Calculated properties

At the r2SCAN level, CsRbCaCl4 [I4mm, tetragonal] shows a formation energy of -2.50 eV/atom. According to PET-OMat-S (machine-learned potential), ordered In0.5Ga1.5PBi [Amm2, orthorhombic] has a formation energy of -0.05 eV/atom. According to PBEsol, Ti2ZrAl6 [P6/mmm, hexagonal] has a formation energy of -0.34 eV/atom. At the PET-OMat-S (machine-learned potential) level, TaVIr10 [C2/m, monoclinic] shows a formation energy of -0.36 eV/atom. At the r2SCAN level, BaZrPb2O6 [P4mm, tetragonal] shows a formation energy of -2.28 eV/atom. At the r2SCAN+SOC level, ordered PbMgS1.5Se0.5 [Pmm2, orthorhombic] shows a formation energy of -0.92 eV/atom. At the r2SCAN level, Pb3SSe2 [P-3m1] shows a formation energy of -0.68 eV/atom. At the OFR2 level, MnFe2Pd [I4/mmm] (remark: not the ground state; doubtful: it includes the strain energy of another functional's geometry) shows a formation energy of 0.09 eV/atom. At the TPSS level, Nb2Mo4IrPt [Pm, monoclinic] (remark: doubtful: it includes the strain energy of another functional's geometry) shows a formation energy of -0.20 eV/atom. At the r2SCAN+SOC level, TiMo [Imma, orthorhombic] shows a formation energy of -0.12 eV/atom. At the LDA level, Zr3SnO8 [I-42m] (remark: doubtful: it includes the strain energy of another functional's geometry) shows a formation energy of -3.33 eV/atom. According to r2SCAN+D4, Sr2AgO2Br [R-3m, rhombohedral] (remark: doubtful: it includes the strain energy of another functional's geometry) has a formation energy of -2.24 eV/atom. According to r2SCAN, Li2PbGeSe3S [Cm, monoclinic] has a formation energy of -0.88 eV/atom. At the PET-OMat-S (machine-learned potential) level, BaSrZnGe [R3m, rhombohedral] shows a formation energy of -0.37 eV/atom. According to PBEsol, ordered Ga1.5Al0.5NAs [Fmm2, orthorhombic] has a formation energy of -0.25 eV/atom. According to MACE-MPA-0 (machine-learned potential), LiZnH3 [R-3c, rhombohedral] has a formation energy of -0.14 eV/atom. At the r2SCAN level, TaMo7 [Cmmm, orthorhombic] shows a formation energy of -0.07 eV/atom. At the r2SCAN+D3(BJ) level, LiYS2 [I41/amd] shows a formation energy of -2.22 eV/atom. According to LDA, KRb2F3 [I4/mmm, tetragonal] (remark: doubtful: it relaxed to a cell whose proportions differ from the given one's by over 8%) has a formation energy of -2.53 eV/atom. At the PET-OMAD-S (machine-learned potential) level, InGa2Sb3 [I-4m2, tetragonal] shows a formation energy of -0.10 eV/atom. At the LDA level, RbIF [I4/mmm, tetragonal] (remark: doubtful: it includes the strain energy of another functional's geometry) shows a formation energy of -2.03 eV/atom. At the RPA@r2SCAN level, K2SnTeO6 [R3, rhombohedral] shows a formation energy of -1.73 eV/atom. According to AM05, Ba2Ca3Ge [R-3m] has a formation energy of -0.10 eV/atom. At the SevenNet-0 (machine-learned potential) level, Cs2AgAuCd2Se4 [C2/m] shows a formation energy of -0.71 eV/atom.